Simulation summary

[r2SCAN+rVV10] Rb4Sc3Sb3Se8 in P-3m1, (11-20) face: surface energy = 0.48 J/m²
[r2SCAN meta-GGA] FePd6Pt4Cd in P4/mmm: net magnetic moment = 0.52 μB per atom
[HSE06 hybrid DFT] Lu2S3 in Fddd: calculated least direct gap = 2.65 eV
[r2SCAN meta-GGA] Ba3SnS5 in I4/mcm: net magnetic moment = 0.00 μB per atom
[r2SCAN meta-GGA] Li2CdSiSe4 in Pmn2_1: formation energy = -0.97 eV per atom
[r2SCAN meta-GGA] PrPd2Ga2 in P4/nmm, interstitial H atom (remark: 4f moments left out): binding energy of one added H atom = -0.06 eV, volume that one added H atom takes up = 2.6 Å³, change of the cell's net moment with one H atom added = 0.00 μB
[r2SCAN meta-GGA] Y5Ag2Bi in I4/mcm: net magnetic moment = 0.00 μB per atom
[r2SCAN meta-GGA] WAl12 in Im-3: volume = 16.5 Å³ per atom